{"compound": "amorphous SiO2 with 4.1 OH per nm²", "system": "band of the bend of OH bonded to Hf and Si (the lower in wavenumber of 2 such; one mode per cell) at the reacting site after the step (O)2HfCl2* + H2O → (O)2HfCl(OH)* + HCl (earlier: HfCl4 binds at O-H and loses Cl as HCl, then the grafted group loses Cl as HCl to another O-H), 1.5 nm² cell", "method": "DFT-PBEsol", "remark": "not checked against measurements; one small patch, and a learned potential made the glass; the product may have lower forms; less sure, as it couples to atoms that were held", "infrared intensity I⊥ (per cell, field perpendicular to the surface plane) [km/mol]": 8.7}